PBE+D3(BJ) gives monoclinic NiPS$_{3}$ (C2/m) (uniaxial strain ε = -0.5% along [100]) a longest S–neighbour distance in the first coordination sphere of 2.039 Å and a mean ε$_{trans}$ of 0.089 %.
DFT (PBE) gives PbAs2S4 (Pnma) (-0.75% biaxial strain in the (010) plane) a longest S–neighbour distance in the first coordination sphere of 2.525 Å and a strain perpendicular to the (010) plane of 0.202 %.
DFT (r2SCAN) predicts that orthorhombic Cs$_{4}$Ge$_{3}$S$_{3}$ (Fmm2) (pressurized to 0.5 GPa) has a longest S–neighbour distance in the first coordination sphere of 2.507 Å and a volumetric change of -2.900 %.
DFT (r2SCAN) predicts that monoclinic TiSn$_{3}$S$_{4}$Se$_{4}$ (C2/m) (+1% equibiaxial strain in (010)) has a longest S–neighbour distance in the first coordination sphere of 2.600 Å and a strain perpendicular to the (010) plane of -0.539 %.
r2SCAN+D3(BJ) gives bismuthinite (Bi$_{2}$S$_{3}$) (+1.2% equibiaxial strain in (001)) a longest S–neighbour distance in the first coordination sphere of 3.047 Å and a strain perpendicular to the (001) plane of -0.773 %.
DFT (PBE) gives monoclinic CdZn$_{5}$S$_{6}$ (Cm) (+1.6% equibiaxial strain in (100)) a longest S–neighbour distance in the first coordination sphere of 2.557 Å and a strain perpendicular to the (100) plane of -1.304 %.
PBE+D3(BJ) gives monoclinic HfSSe (P2/m) (uniaxial strain ε = +0.5% along [001]) a longest S–neighbour distance in the first coordination sphere of 2.544 Å and a mean ε$_{trans}$ of -0.084 %.
DFT (PBE) gives α-CdSO4 (Pmn21) a longest S–neighbour distance in the first coordination sphere of 1.508 Å.
PBE+D3(BJ) gives MoReS4 (Pmma) (+3% uniaxial strain along [010]) a longest S–neighbour distance in the first coordination sphere of 2.426 Å and a mean ε$_{trans}$ of -0.772 %.
DFT (r2SCAN) predicts that monoclinic ordered GeS$_{0.5}$Te$_{0.5}$ (Cm) (pressurized to 8 GPa) has a longest S–neighbour distance in the first coordination sphere of 2.525 Å and a volumetric change of -15.42 %.
PBE+D3(BJ) predicts that monoclinic TaMo$_{3}$S$_{5}$Se$_{3}$ (Pm) (uniaxial strain ε = -0.75% along [001]) has a longest S–neighbour distance in the first coordination sphere of 2.438 Å and a mean ε$_{trans}$ of 0.038 %.
DFT (PBEsol) gives orthorhombic FeSO$_{4}$ (Pnma) a longest S–neighbour distance in the first coordination sphere of 1.509 Å.